Simulation summary

With PBEsol, we obtain for YHfIrZn [F-43m] a computed Eg of 0.00 eV.
Calculations on TiAs2S6 [R3] ((0001) biaxial strain, ε = -0.75%) with r2SCAN+D3(BJ) yield a cell volume per atom of 23.2 A^3/atom.
With PBEsol, we obtain for V2WC2Si [P6_3/mmc] (with the lattice vectors of WTi2C2Si) an average nearest-neighbour interatomic distance of 2.178 angstrom and a mean bond length between the V site and its 3 nearest neighbours of 2.048 angstrom.
Calculations on Ga2Zn2Pt2Al [R-3m] (with the lattice vectors of MgPt2Zn2Ga2) with TM yield a computed Eg of 0.00 eV.
Calculations on GaAlMn2LaC [P4mm] with r2SCAN yield a net spin moment of 0.88 μB per atom.
With TPSS, we obtain for CoS (cobalt(II) sulfide) [P6_3/mmc] (with the lattice vectors of TaS) a net spin moment of 0.71 μB per atom.
Calculations on Ga2AlInAs4 [I-4] with HSE06 yield a computed Eg of 1.39 eV.
Calculations on Cd3Hg2Se5 [I-4m2] (+2% uniaxial strain along [100], other dimensions held) with LDA yield a computed Eg of 0.00 eV.